First-principles data

A Ga atom (bonded to 4 O; 2.50 Å from the defect) at an O vacancy holding one H (charge -1; as H on metal; the missing O was bonded to 1 In, 1 Ga and 1 Zn; nearest metals Zn at 2.0 Å, In at 2.1 Å, Ga at 2.2 Å, Ga at 2.6 Å and Ga at 2.9 Å) in amorphous InGaZnO4 was studied in DFT-r2SCAN (remark: such values missed their lab check; a learned potential made the glass; it may ionize in a larger cell; metals trap two of the electrons, and in HSE06 such forms are almost never as stable as charge +1), where its ⁷¹Ga NMR quadrupolar coupling parameter C_Q equals -17.1 MHz and its asymmetry parameter η of the electric field gradient tensor equals 0.78.